[DFT (r2SCAN)] Mn2Ga3 in P4/m, no. 83: bulk modulus = 90 GPa